Computed values

Compound & System & Functional & Remark & Mole fraction (at the temperature where the vapor pressure is 1 Torr) \\
\hline
gaseous Cu2(iPr-amd)2 in the saturated vapor over solid Cu2(iPr-amd)2 & molecular crystal, space group C2/c, 4 formula units per primitive cell & PBE0-D4//rev-vdW-DF2 & the same calculation in rev-vdW-DF2 missed its lab check on differences between like compounds; melting and decomposition are ignored; this method overstates metal-organics' vapor pressures, on average over tenfold; a very soft mode may overstate the entropy and pressure & 1 \\